Computed values

Q: What does transition-state theory on rev-vdW-DF2//r2SCAN+rVV10 give for the reaction HfCl4 → HfCl3* + Cl* at a full inhibitor layer of 3-hexyne (bound by hexyne → C6H9* + H*; 2.6 per nm²), less one molecule per cell, on bare C54-TiSi2(001) (1.57 nm² cell, gas at 10 Pa) (remark: not checked against measurements; from a constrained structure, not a true saddle; the slab has a lower form; with estimated vibrations)?
A: The Ea(from adsorbed state, 250 °C) in the Arrhenius rate law is 0.99 eV, the log10(k/s⁻¹) from the adsorbed state at 250 °C is 3.6, the lg(k_rev/s⁻¹), T = 250 °C is 8.5 and the lg(rf / s⁻¹) per site, reverse reaction excluded, T = 250 °C is 3.4.

Task: estimate the B2GP-PLYP-D3(BJ)//ωB97X-D3(BJ) result for gaseous RhI (name: rhodium monoiodide) (remark: not checked against measurements; spin-contaminated; probably a little low, as the bonds to iodine come out too short).
Answer: vertical electron affinity EA_v 1.59 eV

Q: What does rev-vdW-DF2//r2SCAN+rVV10 give for SiMe3Cl adsorbed on Si0.5Ge0.5(100)-(2×1), with one Cl on each dimer atom (associative (non-dissociative) adsorption at 0.82 nm⁻²) (remark: not checked against measurements; one random arrangement of the alloy)?
A: The adsorption energy (negative if bound) is -0.28 eV.

Task: estimate the CCSD(T)//ωB97X-D3(BJ) result for the dissociative attachment of a free electron to GeHCl2 (gas phase, products GeCl2⁻ and H) (remark: not checked against measurements).
Answer: thermodynamic energy threshold E_thr at 0 K -0.14 eV

Q: What does HISS give for a Cu dopant on a Hf site in ordered Hf0.5Zr0.5O2 [Pc, #7] (μ_tot(q = +1) = 4 μB, μ_tot(q = 0) = 3 μB) (remark: one charge is never the lowest (negative U); the same atoms are lower as another defect; the spin is unsure; the host itself traps this carrier about as well; this method missed its lab check)?
A: The E(+/0) - E_VBM is 1.05 eV and the E_CBM - E(+/0) is 5.45 eV.

Task: estimate the r2SCAN+rVV10 result for one Ne atom in a-SiO2 after densification (energetically preferred site in one glass model, centered 2.77 Å from the nearest atom of the unperturbed network, closest approach Ne–O at 2.79 Å, guest at rest) (remark: the glass is a bond-switching model).
Answer: highest harmonic frequency of the guest (host atoms fixed) 110 cm⁻¹, 2nd highest harmonic frequency of the guest (host atoms fixed) 90 cm⁻¹ and 3rd largest harmonic wavenumber of the guest species with the host immobilized 70 cm⁻¹

Task: estimate the rev-vdW-DF2 result for subsurface interstitial O under the Si-terminated tetragonal MoSi2(112) surface (1.2 O atoms/nm², most stable site 2.15 to 4.3 Å deep) (remark: this method missed its lab check on pure metals).
Answer: O incorporation energy referenced to gaseous H2O minus H2 (negative means exothermic) 2.46 eV and ΔE vs. O(ads) 3.39 eV

Q: What does PBEsol give for polar orthorhombic (Pca21) ZrO2 with Al on 12.5% of the cation sites and F on 6.25% of the anion sites (stress-free, one quasi-random Zr28Al4O60F4 cell) (remark: the polar phase is strongly distorted; a more distorted form of the stress-free polar phase is lower; linear only in small fields)?
A: The direction-averaged clamped-strain static permittivity is 32.0, the εaa(0) at fixed strain, a being the long axis is 20.2, the static dielectric constant along b at fixed strain is 31.7 and the ε33^S (static, polar axis c) is 44.0.

Q: What does HSE06 on r2SCAN geometries give for an O atom (bonded to 2 Ga and 1 Zn; 2.84 Å from the defect) at an O vacancy holding one H (charge +1; as H on metal; the missing O was bonded to 2 Ga and 1 Zn; nearest metals Ga at 1.9 Å, Zn at 2.4 Å, Ga at 2.9 Å, Ga at 3.0 Å and In at 3.5 Å) in amorphous InGaZnO4 (remark: such values missed their lab check; a learned potential made the glass)?
A: The ¹⁷O QCC (C_Q) is 5.85 MHz.

Q: What does LC-ωPBE-D3(BJ)/SMD//B3LYP-D4 with no outer waters give for the aqueous conversion of [Ba(NH3)(OH)(H2O)6]⁺ (distorted square antiprismatic, singlet) to [Ba(NH3)(OH)(H2O)5]⁺ (capped octahedral, singlet) (equation balanced using liquid H2O) (remark: not checked against measurements)?
A: The standard ΔG at 25 °C is 8.8 kJ mol⁻¹.

Task: estimate the r2SCAN-D4//PBE0-D3(BJ) result for the gas-phase reaction AlH2(OEt) → AlH3 + MeCHO (remark: not checked against measurements).
Answer: ΔH(298 K) of reaction 203.7 kJ mol⁻¹

Q: What does HSE06 give for wurtzite GaN with Be on 2.08% of the cation sites and O on 2.08% of the anion sites (single-domain, fully relaxed Ga47BeN47O supercell, one special quasi-random structure) (remark: not checked against measurements)?
A: The elastic constant C11 is 358 GPa, the elastic constant C12 is 129 GPa, the elastic constant C13 is 95 GPa, the elastic constant C33 is 399 GPa and the elastic constant C44 is 99 GPa.

Q: What does HSE06 on r2SCAN geometries give for a Zn atom (bonded to 3 O; 3.61 Å from the defect) at interstitial H (charge -1; as H on metal; nearest metals Zn at 1.6 Å, Zn at 1.7 Å, Zn at 3.2 Å, Zn at 3.2 Å and Zn at 3.2 Å) in amorphous gallium-zinc oxide (1:5 Ga:Zn) (remark: such values missed their lab check; a learned potential made the glass; usually not the lowest form at this charge)?
A: The ⁶⁷Zn C_Q is 56.7 MHz.

Q: What does r2SCAN give for monoclinic (P21/c) Hf0.5Zr0.5O2 with Ta on 6.25% of cation sites and N on 3.12% of anion sites (no applied stress, one SQS realization with cell contents Hf15Zr15Ta2O62N2)?
A: The direction-averaged clamped-strain static permittivity is 19.3, the ε_min^S (static, smallest principal value) is 16.0, the intermediate principal low-frequency dielectric constant at constant strain, ionic plus electronic is 20.3 and the maximum principal value of the clamped static dielectric tensor (constant strain) is 21.7.

Q: What does transition-state theory with Eckart tunneling on r2SCAN-D4//ωB97X-D3(BJ) give for the gas-phase reaction between SiH2Cl2 and SiCl2 yielding the insertion product SiHCl2SiHCl2 (remark: the same calculation in ωB97M-V missed its lab check on rates; may be far slower at low pressure)?
A: The log₁₀[k∞(100 °C)/(cm³ molec⁻¹ s⁻¹)] is -20.9, the log₁₀[k∞(200 °C)/(cm³ molec⁻¹ s⁻¹)] is -19.5, the log₁₀[k∞(300 °C)/(cm³ molec⁻¹ s⁻¹)] is -18.6 and the log₁₀[k∞(400 °C)/(cm³ molec⁻¹ s⁻¹)] is -17.9.

Q: What does rev-vdW-DF2 give for MoCl3 [C2/c, #15] (remark: open d shells are described poorly without a U; only collinear orders in a small cell were searched)?
A: The total magnetization per formula unit is 0.00 Bohr magnetons and the largest site-resolved magnetic moment is 1.21 Bohr magnetons.

Task: estimate the B3LYP-D4/C-PCM result for the first intermediate in the aqueous cleavage of the B-O bond of B(OH)2-OSi(OH)3 (a cluster model of borosilicate glass) by two HF (3 further explicit waters, etchant at 1 mol/L, its parts already together, associative path; at this point: adduct).
Answer: boron–oxygen separation along the bond to the leaving group 1.438 Å, new-bond length d(B–F) 1.436 Å and angle between the newly bound group and the leaving group at the reaction center 112 degrees

Task: estimate the ωB97M-V//ωB97X-D3(BJ) result for the gas-phase dissociation GaH2(OiPr) → GaH(OiPr) + H (remark: not checked against measurements).
Answer: bond strength (BDE, 0 K) 3.37 eV

Q: What does PBEsol on HSE06 geometries give for an O self-interstitial in corundum (Al2O3) (charge +2, spin 1, about C1 symmetry, nucleus: Al with 6 O at 1.77 to 1.94 Å, 1.87 Å from the atom with the most spin) (remark: a lower, rearranged state exists; the ground state is unsure; the sign means little, as η is near 1)?
A: The ²⁷Al nuclear quadrupole coupling constant (NQCC) is 4.90 MHz.

Task: estimate the PBEsol result for the band of the bend of SiH bonded to three C (10 modes per cell) at the reacting site before the step Si-H* + HfCl4 → Si-HfCl3* + HCl on (0001) face of 4H-SiC with each surface silicon capped by a single hydrogen atom (cell area 1.0 nm²) (remark: not checked against measurements).
Answer: out-of-plane IR intensity per cell 0.0 km/mol

Q: What does RPBE on r2SCAN geometries give for an Al dopant on a N site in WN [Pm-3m, #221] (chemical-potential range limited by precipitation of the pure elements or by vacancies forming spontaneously, without other compounds as competing phases) (remark: not checked against measurements)?
A: The solution energy of Al under W-rich conditions, relative to bulk Al is 0.42 eV and the solution energy of Al under N-rich conditions, relative to bulk Al is 0.90 eV.

Q: What does dielectric-dependent range-separated hybrid r2SCAN give for Cr_Se in free-standing monolayer 2H-WSe2 (remark: such values missed their lab check)?
A: The E(+/0) - E_VBM is 0.65 eV, the E_CBM - E(+/0) is 1.93 eV, the position of the +1/0 defect transition level relative to E_vac is -5.12 eV, the E(0/-) - E_VBM is 1.62 eV, the E_CBM - E(0/-) is 0.95 eV and the position of the 0/-1 defect transition level relative to E_vac is -4.14 eV.

Task: estimate the PBEsol ΔSCF on r2SCAN+rVV10 geometries result for an N atom (in C2H6N; bonded to 2 C, and to Ti of the surface) of the adsorbed product of the step Hf(NMe2)4 → Hf(NMe2)3* + NMe2* on clean anatase-TiO2(101) slab (areal coverage of 0.86 per square nanometer) (remark: not checked against measurements; the product may have lower forms).
Answer: N 1s ΔBE (ref.: N bound to 2 C and 1 Hf in gaseous Hf[N(CH3)2]4) -0.10 eV

Task: estimate the PBE0-D3(BJ)//ωB97X-D3(BJ) result for the homogeneous gas-phase protolytic reaction between SiH2Cl2 and H2O2 producing SiH2ClOOH and HCl.
Answer: molar reaction enthalpy ΔrH at T = 298 K 6.2 kJ mol⁻¹